{"formula": "initially bare monoclinic HfO2(-111), then modified (O replaced by 2 F: 5.3 per nm²)", "case": "recoil ejection of HfF from the surface, kick along the outward normal to the group HfF as a whole, which has 3 Hf-O and 4 Hf-F bonds to the surface and whose Hf lies 1.86 Å below the highest atom, 1.31 nm² cell at 0 K", "xc": "r2SCAN molecular dynamics", "remark": "not checked against measurements", "outward translational energy of desorbed HfF3O (estimated, 29.27 eV recoil) [eV]": 9.41}